Computed values

Within GGA-PBE, CrWSi₄(100) in Cmmm, No. 65 (8.9 Å thick film) (remark: doubtful) is found to have an electronic density of states near the Fermi level (within about 0.2 eV) of 0.592 states/eV per atom. Within LDA, a lutetium atom occupying a hafnium lattice site (Lu_Hf) (next to 6 S) in Hf₂S₃Se in P3m1, No. 156 (1 of 8 replaced) is found to have a calculated widest gap in the density of states around EF of 0.494 eV and a calculated highest occupied to lowest unoccupied eigenvalue gap of 0.000 eV. Within RPBE, AuLa(110) in Pm3̄m, No. 221 (5.3 Å thick film) (remark: doubtful: it includes the strain energy of another functional's geometry) is found to have a surface energy per unit area of 0.56 J/m2. Within LDA, PdPt7Ge4Si4 in Cm is found to have a volume per atom of 15.2 Å^3/atom. SnSi₂CGe₂(010) in Cm, No. 8 (7.4 Å thick film) was studied in PBE+D3(BJ), where its VBM depth below vacuum equals 4.58 eV. Within BLYP, a chlorine atom occupying a sulfur lattice site (Cl_S) (site 2 of 2) in Cd₃S₂Se in P3m1, No. 156 (1 of 8 replaced) is found to have a ΔE_sub of 0.07 eV. Within PET-OMat-S (machine-learned potential), WGeSi in Cmcm is found to have a minimum optical phonon frequency ω_min at the Γ point (imaginary modes negative) of 123.6 cm⁻¹. Within PW91, YCuZn2 in Fm-3m is found to have a ΔHf of -0.28 eV atom⁻¹. A neutral argon interstitial defect (Arᵢ) in PdPtTe₄ in P2₁/c, No. 14 (supercell size: 24 atoms) was studied in GGA-PBEsol, where its calculated highest occupied to lowest unoccupied eigenvalue gap equals 0.000 eV. rock-salt VC in Fm-3m was studied in r²SCAN, where its electronic density of states near the Fermi level (within about 0.2 eV) equals 0.542 states/eV per atom and its mean Fermi speed equals 4.873 10⁵ m/s. A 2D sheet of ZnTa₂S₄ in P3̄m1, No. 164 (1 monolayer) was studied in PET-MAD-S 1.6 (machine-learned potential) (remark: doubtful: it includes the strain energy of another functional's geometry), where its ΔHf equals -1.02 eV atom⁻¹. Within GGA-PBE, Ge₂SnN₄ in Cc, No. 9 (remark: doubtful) is found to have a directionally averaged hole effective mass (harmonic mean) of 1.518 mₑ. Within LDA, a 2D sheet of GaInS₂ (remark: doubtful) is found to have an E_vac − E_CBM of 4.63 eV. Within GGA-PBE, a sheet of InS in P63/mmc (4 layers) is found to have a VBM depth below vacuum of 5.73 eV. A neutral vacancy on the bromine sublattice (V_Br) in RbCs₃Br₂I₂ in R3̄m, No. 166 (32-atom supercell, referenced to the pure elements) was studied in r²SCAN (remark: doubtful: it includes the strain energy of another functional's geometry), where its formation energy E_f equals 4.45 eV. Within GGA-PBE, C substituting for N in rock-salt YN in Fm-3m (1 in 16) (remark: doubtful: the moment doesn't fit the electron count, so bands are partly filled on this k-mesh) is found to have a total magnetic moment per cell of 0.778 μB and a maximum spin magnetic moment on a single atom of 0.164 μB. In₅P₄As(112̄0) in R3m, No. 160 (8.5 Å thick film) was studied in LDA, where its calculated Eg equals 1.12 eV. Al₄As₃Sb(010) in Cm, No. 8 (8.3 Å thick film) was studied in HSE06@PBE, where its E_vac − E_CBM equals 3.90 eV. Within PBE+D3(BJ), a neutral vacancy on the sulfur sublattice (V_S) (site 1 of 2) in Pt₃S₂Se₄ in P3m1, No. 156 (supercell size: 36 atoms) is found to have a mean outward relaxation of the nearest neighbours around the defect of 0.043 Å and a greatest distance moved by any host atom of 0.181 Å. cadmium carbodiimide in C2/m, No. 12 was studied in mBJ (remark: doubtful), where its directionally averaged hole effective mass (harmonic mean) equals 0.815 mₑ. A 2D sheet of CdTeMoO₆ in P4̄2₁m, No. 113 (1 monolayer) was studied in r2SCAN+D3(BJ), where its E_vac − E_CBM equals 4.74 eV. The (110) surface of Ta2N in I41/amd (4.6 Å film) was studied in LDA, where its electronic density of states near the Fermi level (within about 0.2 eV) equals 0.853 states/eV per atom. Within GGA-PBE, Al₄In(110) in I4/mmm, No. 139 (6.3 Å thick film) is found to have a nearest-neighbor distance averaged over all atoms of 2.904 Å, a slab thickness d between the centres of the outermost atoms of 5.163 Å and a shortest interatomic distance of 2.822 Å. Within r2SCAN+D4, a sheet of In3Sb3SeS2Te6 (remark: doubtful) is found to have a VBM depth below vacuum of 5.76 eV. PtZrSi₂ in Pmn2₁, No. 31 was studied in GGA-PBEsol, where its volume per atom equals 15.5 Å^3/atom. SnCdTe2 in R-3m was studied in LDA, where its volume per atom equals 28.0 Å^3/atom. Within rigid-ion Morse (force field), the (110) surface of rock-salt ZnO in Fm-3m (7.6 Å film) is found to have a surface energy per unit area of 1.95 J/m2. Within LDA, Ga₅P₃As₂(112̄0) in R3m, No. 160 (4.0 Å thick film) (remark: doubtful: it includes the strain energy of another functional's geometry) is found to have a surface energy per unit area of 0.71 J/m2. Within GGA-PBEsol, monoclinic hafnium(IV) oxide in P2₁/c, No. 14 is found to have a ΔHf of -3.57 eV atom⁻¹. Measurements on HfO2 (P21/c) find a formation enthalpy of -1113 kJ/mol, or -3.845 eV/atom (monoclinic, 298 K). Within MACE-MPA-0 (machine-learned potential), Mo₂Ta₂HfC₅ in C2/m, No. 12 is found to have a bulk modulus K of 332 GPa. A 2D sheet of ZrHfS₃Se in Pm, No. 6 (1 monolayer) was studied in rev-vdW-DF2 (remark: doubtful: it includes the strain energy of another functional's geometry), where its ΔHf equals -1.60 eV atom⁻¹. Within GGA-PBEsol, a niobium atom occupying a zirconium lattice site (Nb_Zr) in Zr₂N in P4₂/mnm, No. 136 (6.25% Nb doping) is found to have an electronic density of states near the Fermi level (within about 0.4 eV) of 0.495 states/eV per atom.